Computed values

| Formula | Space group | Theory | Result |
|---|---|---|---|
| RuZn5 | Immm | r2SCAN | volume-specific absorption cross-section σ_abs/V of a small sphere in H₂O (400–700 nm) 9.6 μm²/μm³; volume-specific absorption cross-section σ_abs/V of a small sphere in H₂O (700–1350 nm) 5.9 μm²/μm³ |
| Ti₃O₃N₂ | Cmcm, #63 | r2SCAN | stiffness coefficient c11 371 GPa; stiffness coefficient c12 153 GPa; stiffness coefficient c13 154 GPa; stiffness coefficient c22 322 GPa; stiffness coefficient c23 72.6 GPa; stiffness coefficient c33 352 GPa |